## rutile TiO2, vacancy–Mg complex (V(O)–Mg(Ti)), charge -1, spin 1/2, about C1 symmetry, nucleus: Ti with 6 O at 1.91 to 2.03 Å, 3.53 Å from the atom with the most spin, mean of 2 alike
HSE results
remark: not checked against measurements
⁴⁷Ti quadrupolar coupling constant: -14.5 MHz
asymmetry of the EFG tensor: 0.39

## wurtzite AlN (P63mc), Hf on Al's site next to Ti on Al's site, charge -1, spin 3/2, about C1 symmetry, nucleus: Ti with 4 N at 2.07 to 2.18 Å, part of the defect and with the most spin
r2SCAN on HSE06 geometries results
remark: not checked against measurements; the ground state is unsure
⁴⁷Ti quadrupolar coupling constant: -19.2 MHz